Calculated properties

We ran r²SCAN with HSE06 band edges on a missing S atom (v$_{\mathrm{S}}$) in 4H-zinc monosulfide (Wyckoff position 2b at (1/3, 2/3, 0.44), growth conditions that minimize the defect formation energy) and found that its formation energy at the VBM for charge state +2 is -1.13 eV, its formation energy at the VBM for charge state +1 is 0.86 eV, its formation energy at the VBM for charge state 0 is 2.07 eV, its formation energy at the VBM for charge state -1 is 5.07 eV and its formation energy at the VBM for charge state -2 is 8.12 eV.

We ran r²SCAN with HSE06 band edges on Er on Sc's site in K4Er3ScO8 in R-3m (in the growth that favours it most) (remark: Its formation energy is below zero at every Fermi level, so either the crystal takes up this defect in bulk, or a competing phase that would limit it isn't listed) and found that its formation energy at the VBM for charge state 0 is -0.12 eV.